{"compound": "F3 Sn1", "space_group": "R-3, rhombohedral", "method": "DFT-r2SCAN", "atomic volume [Å³ per atom]": 17.0}
{"compound": "Sc3Ge2Sb", "space_group": "Pmmn", "method": "r²SCAN+rVV10", "atomic volume [Å³ per atom]": 21.0}